First-principles data

| Formula | Symmetry | System | Method | Electron work function [eV] |
|---|---|---|---|---|
| (010) Sc6IrCo5 surface | Cmmm, #65 | 6.6 Å thick film | vdW-DF-cx | 3.55 |
| (100) BaIr2Sn2 surface | P4/nmm, #129 | 4.5 Å thick film | optB88-vdW | 3.37 |
| ZrPd2In | Fm-3m | (110) surface, 4.6 Å film | DFT (PBEsol) | 4.17 |
| La4InGa2 | R-3m | (10-11) surface, 13.4 Å film | r2SCAN+SOC | 2.65 |